Crystal  Symmetry  System  Method  Remark  Effective mass of electrons [m_0]
NaLi2Ba3SbBi2  Imm2  -  GGA-PBEsol  -  0.26
K2Li2HfS4  C2/m  +3.38% shear strain between [010] and [001]  GAM  doubtful  0.62
CH2ClI  Pna21  at 4 GPa  TASK  doubtful  1.42
Ag5FCl4  I4/mmm  -  GFN1-xTB (tight binding)  -  1.02
Li2ZnBr2I2  P1  -  SG4  -  0.38
GeTeF6  R-3  at 5 GPa  GGA-PBEsol  -  0.85
YAl3O6  R-3  -  HSE  -  0.43
Tl3SeO4F  I4/mcm  -1.2% uniaxial strain along [001]  GGA-PBEsol  -  0.86
Li4Nb4SO7  Cm  -  r²SCAN  -  2.21
C26H34N4  P-1  at 3 GPa  r2SCAN+D3(BJ)  doubtful: the cell isn't fully relaxed  1.53
LaHfBiO6  P312  -  SCAN  -  0.59
C7H8S  P21  -  rVV10  -  1.38
C4H6N4O3S2  P-1  at 1 GPa  rVV10  -  2.56
CsICl6  R-3  -4.5% biaxial strain in the (0001) plane  GGA-PBEsol  -  1.15
Sc4SiO8  C2/m  -  GGA-PBEsol  -  2.34
ScB3N4  Cm  -  r2SCAN+rVV10  -  0.70
Rb2Si3Te5  C2/m  -  HISS  doubtful  0.40
Pb6STe5  C2/m  +2% biaxial strain in the (010) plane  vdW-DF3-opt2  -  0.13
ordered In0.2Ga0.2Al0.6P  R3m  -  SCAN  -  0.36
GaBiTa2O8  Cm  -  r²SCAN  doubtful  4.71
LaCrS3  R-3  -  r²SCAN  doubtful  0.63
NaCu2InTiSe4  P-42m  -  TPSS  -  0.73
lanthanum lutetium oxide  P3m1  -  mBJ  doubtful  7.35
Li14P2N6O3  P-3  +2.4% biaxial strain in the (0001) plane, other dimensions held  GGA-PBEsol  -  0.61
Zr2Se5S  Pm  -  r2SCAN+D3(BJ)  -  0.41
BeZnSn2As4  I-4  -  PBEsol+D3  -  0.03
BiAs2InSe2Te4  Pm  -  r2SCAN+rVV10  doubtful: the gap is so narrow that the bands may be inverted  0.22
ordered LiMg0.5Zn0.5N  R3m  -  mTASK  -  0.25
Ba2CrNbO6  Fm-3m  +1.6% uniaxial strain along [111], other dimensions held  GGA-PBEsol  not the ground state  0.57
SrPbTeO6  P312  -  DFT-LDA  -  0.40
KNbO3  Amm2  -  mTASK  -  0.57
AsOF  P21  +1% biaxial strain in the (010) plane  AK13  -  1.51